Computed values

| Crystal | Space group | Case | Functional | Remark | Result |
|---|---|---|---|---|---|
| ZrSn3Te7S | Pm | - | rev-vdW-DF2 | - | density of states within about 0.4 eV of the Fermi level 0.575 states/eV per atom |
| Cr2Fe4AlGa | P-4m2 | - | DFT (PBEsol) | doubtful | magnetic moment 0.64 μB per atom |
| In3Ir | Cmcm | - | r2SCAN meta-GGA | - | density of states within about 0.2 eV of the Fermi level 0.358 states/eV per atom |
| RhScZn4 | F-43m | neutral B_i, 24-site supercell, all Δμ = 0 relative to the elemental phases | DFT-LDA | - | formation energy 3.00 eV |